Computed values

An As atom (bonded to 3 H, and to Hf of the surface) of intact adsorbed AsH3 on clean monoclinic HfO2(-111) surface (at a coverage of 0.76/nm²) was studied in r²SCAN ΔSCF on r²SCAN+rVV10 geometries (remark: not checked against measurements), where its core-level As 3d5/2 binding-energy shift (relative to As bonded to 3 H in gaseous AsH3) equals -0.40 eV, its initial-state part of the As 3d5/2 shift (relative to As bonded to 3 H in gaseous AsH3) equals 1.07 eV and its final-state (screening) part of the As 3d5/2 shift (relative to As bonded to 3 H in gaseous AsH3) equals -1.47 eV.